Calculated properties

- a single Ni adatom on Si(100)-(2×1), with one Cl on each dimer atom: r²SCAN+rVV10 (remark: this method missed its lab check on barriers; the adatom is metastable, as it's lower once it enters or rearranges the surface; it may sink or react before it hops; it lies within the top layers, so is no ordinary adatom; the saddle lies beneath the surface) adatom migration barrier for hopping in the most favourable direction 0.772 eV
- a single Sn adatom on monolayer WSe2: HSE06//r²SCAN+rVV10 (remark: the same calculation in r2SCAN+rVV10 missed its lab check on barriers) adatom migration barrier for hopping in the most favourable direction 0.325 eV
- single W adatom on monolayer WS2 under 1.5% of biaxial tension: r²SCAN+rVV10 (remark: this method missed its lab check on barriers; the adatom is metastable, as it's lower once it enters or rearranges the surface) adatom migration barrier for hopping in the most favourable direction 0.399 eV
- C_1 on Re(0001): PBEsol (remark: the same calculation in r2SCAN+rVV10 missed its lab check on barriers) adatom migration barrier for hopping in the most favourable direction 0.462 eV
- Ir monomer on V(110): r²SCAN+rVV10 (remark: this method missed its lab check on barriers; the slab's magnetism may be an artefact) adatom migration barrier for hopping in the most favourable direction 0.456 eV
- Sb/ZrN(100) (single adatom, bare surface): RPBE (remark: the same calculation in r2SCAN+rVV10 missed its lab check on barriers; the program warned about an electronic state) adatom migration barrier for hopping in the most favourable direction 0.715 eV
- one Ga adatom on O/TiN(111) (θ_O = 1 ML, O on the sites of the next N layer): r²SCAN+rVV10 (remark: this method missed its lab check on barriers; an idealized termination) adatom migration barrier for hopping in the most favourable direction 0.054 eV
- single Ta adatom on monolayer h-BN under 3% of biaxial tension: PBEsol (remark: the same calculation in r2SCAN+rVV10 missed its lab check on barriers) adatom migration barrier for hopping in the most favourable direction 0.387 eV
- V monomer on Mo(110): RPBE (remark: the same calculation in r2SCAN+rVV10 missed its lab check on barriers; functionals disagree on its spin) adatom migration barrier for hopping in the most favourable direction 0.399 eV
- a single Ru adatom on monolayer 1T-HfSe2: HSE06//r²SCAN+rVV10 (remark: the same calculation in r2SCAN+rVV10 missed its lab check on barriers; assumes that the spin changes freely along the path) adatom migration barrier for hopping in the most favourable direction 1.061 eV
- Bi/TiC(100) (single adatom, bare surface): RPBE (remark: the same calculation in r2SCAN+rVV10 missed its lab check on barriers) adatom migration barrier for hopping in the most favourable direction 0.202 eV
- Ta_1 on Ni(100): r²SCAN+rVV10 (remark: this method missed its lab check on barriers) adatom migration barrier for hopping in the most favourable direction 1.049 eV, activation energy for adatom exchange with a surface atom 1.120 eV
- a single W adatom on Al(111) with Ti in a quarter of its top layer: PBEsol (remark: not checked against measurements; a lower route may have been missed; the added element's arrangement is assumed) adatom migration barrier for hopping in the most favourable direction 1.040 eV
- a single Ru adatom on Cu(111) with Ti in a quarter of its top layer: r²SCAN+rVV10 (remark: not checked against measurements; the added element's arrangement is assumed) adatom migration barrier for hopping in the most favourable direction 0.669 eV, activation energy for adatom exchange with a surface atom 0.499 eV
- isolated Zn_ad on H:Ge(100)-(2×1) (one Ge–H bond per dimer atom): HSE06//r²SCAN+rVV10 (remark: the same calculation in r2SCAN+rVV10 missed its lab check on barriers) adatom migration barrier for hopping in the most favourable direction 0.027 eV, ΔE_hop, second easiest direction 0.053 eV
- single Ti adatom on monolayer MoTe2: rev-vdW-DF2 (remark: the same calculation in r2SCAN+rVV10 missed its lab check on barriers; a closer site of lower spin may have been missed) adatom migration barrier for hopping in the most favourable direction 0.459 eV
- a single O adatom on bare NiSi(010), in the setting Pnma, whose b is the shortest axis: rev-vdW-DF2 (remark: the same calculation in r2SCAN+rVV10 missed its lab check on barriers; probably depends on the cell's size; the thin slab distorts; the surface is metastable, as it has a lower form) adatom migration barrier for hopping in the most favourable direction 1.099 eV, ΔE_hop, second easiest direction 2.711 eV
- single Ag adatom on monolayer MoSe2: HSE06//r²SCAN+rVV10 (remark: the same calculation in r2SCAN+rVV10 missed its lab check on barriers) adatom migration barrier for hopping in the most favourable direction 0.055 eV
- a single W adatom on bare CoSi2(111), ending in a Si-Co-Si trilayer: RPBE (remark: the same calculation in r2SCAN+rVV10 missed its lab check on barriers) adatom migration barrier for hopping in the most favourable direction 2.757 eV
- a single Mn adatom on Ru(0001) under 3% of biaxial compression: PBEsol (remark: not checked against measurements) adatom migration barrier for hopping in the most favourable direction 0.163 eV
- F_1 on W(100): r²SCAN+rVV10 (remark: this method missed its lab check on barriers; the slab's magnetism may be an artefact) adatom migration barrier for hopping in the most favourable direction 0.112 eV, ΔE_hop, second easiest direction 0.274 eV
- Sn/GaN(10-10) (single adatom, bare surface): rev-vdW-DF2 (remark: the same calculation in r2SCAN+rVV10 missed its lab check on barriers; assumes that the spin changes freely along the path) adatom migration barrier for hopping in the most favourable direction 0.380 eV, ΔE_hop, second easiest direction 1.451 eV
- a single O adatom on monolayer 1T-PtS2: PBEsol (remark: the same calculation in r2SCAN+rVV10 missed its lab check on barriers) adatom migration barrier for hopping in the most favourable direction 2.291 eV
- a single O adatom on Nb(100): RPBE (remark: the same calculation in r2SCAN+rVV10 missed its lab check on barriers) adatom migration barrier for hopping in the most favourable direction 0.355 eV
- a single S adatom on monolayer 1T-ZrS2: PBEsol (remark: the same calculation in r2SCAN+rVV10 missed its lab check on barriers) adatom migration barrier for hopping in the most favourable direction 0.498 eV
- a single Pd adatom on bare AlN(10-10): r²SCAN+rVV10 (remark: this method missed its lab check on barriers; a lower route may have been missed) adatom migration barrier for hopping in the most favourable direction 0.486 eV, ΔE_hop, second easiest direction 0.813 eV
- isolated Ti adatom on Ir(111) under 1.5% biaxial compressive strain: RPBE (remark: not checked against measurements) adatom migration barrier for hopping in the most favourable direction 0.365 eV
- a single W adatom on two layers of pseudomorphic Ti on Ta(110): r²SCAN+rVV10 (remark: not checked against measurements; the search for paths was incomplete; the added element's arrangement is assumed) adatom migration barrier for hopping in the most favourable direction 0.226 eV, activation energy for adatom exchange with a surface atom 0.327 eV
- Cu_1 on Au(100): r²SCAN+rVV10 (remark: this method missed its lab check on barriers) adatom migration barrier for hopping in the most favourable direction 0.896 eV, activation energy for adatom exchange with a surface atom 0.318 eV
- Pd/GaAs(110) (single adatom, bare surface): rev-vdW-DF2 (remark: the same calculation in r2SCAN+rVV10 missed its lab check on barriers; it lies within the top layers, so is no ordinary adatom) adatom migration barrier for hopping in the most favourable direction 0.458 eV
- a single H adatom on Fe(100): r²SCAN+rVV10 (remark: this method missed its lab check on barriers) adatom migration barrier for hopping in the most favourable direction 0.135 eV
- isolated Co adatom on Ti(0001) under 3% biaxial compressive strain: r²SCAN+rVV10 (remark: not checked against measurements; probably depends on the cell's size; functionals disagree on its spin; the clean slab's structure differs between functionals) adatom migration barrier for hopping in the most favourable direction 0.098 eV